First-principles data

Within hybrid DFT (HSE06), an Ir dopant on a Ga site (Ir_Ga) in zinc-blende gallium arsenide [F-43m, cubic] (charge +1, spin 1/2, about C3v symmetry, nucleus: As with 4 Ga at 2.45 to 2.46 Å, 6.14 Å from the atom with the most spin, mean of 3 alike) (remark: sensitive to the k-mesh; the isotropic part lacks core polarization; in a test radical the isotropic part was over 25% off the all-electron value) is found to have an isotropic part of the ⁷⁵As hyperfine interaction of 42.6 MHz and a ⁷⁵As anisotropic hyperfine constant b (A∥ = a + 2b) of 5.39 MHz.

Within PBEsol on HSE06 geometries, an As dopant on a Si site complexed with a Cl dopant on a C site (As_Si–Cl_C) in 4H-silicon carbide (4H polytype, charge +1, spin 1/2, on the hexagonal site of C and the hexagonal site of Si, about Cs symmetry, nucleus: As with 3 C at 1.91 Å and 3 Si at 2.51 Å, part of the defect, 4.23 Å from the atom with the most spin) (remark: rough, as it's sensitive to the k-mesh; the isotropic part lacks core polarization; in a test radical the isotropic part was over 25% off the all-electron value) is found to have an isotropic part of the ⁷⁵As hyperfine interaction of 12.3 MHz and a ⁷⁵As anisotropic hyperfine constant b (A∥ = a + 2b) of 0.29 MHz.

Within PBEsol on HSE06 geometries, substitutional As complexed with the C self-interstitial (As_C–C_i) in cubic diamond (carbon) (charge 0, spin 1/2, about Cs symmetry, nucleus: As with 5 C at 1.79 to 2.01 Å, part of the defect, 2.41 Å from the atom with the most spin) (remark: its atoms moved far from the named sites; the isotropic part lacks core polarization; in a test radical the isotropic part was over 25% off the all-electron value) is found to have an isotropic part of the ⁷⁵As hyperfine interaction of -1.40 MHz and a ⁷⁵As anisotropic hyperfine constant b (A∥ = a + 2b) of 0.42 MHz.